Calculated properties

When an iron atom occupying a tungsten lattice site (Fe_W) (site 2 of 2) in niobium tungsten molybdenum selenide NbW2MoSe8 (space group Pmm2) (1/4 substitution) is calculated with PET-OMat-S (machine-learned potential) (remark: doubtful: it includes the strain energy of another functional's geometry), the substitution energy is 1.02 eV. We ran DFT-PBE on Mg2SnSiN4 (space group P2_1) and found that its volume is 12.4 Å³/atom.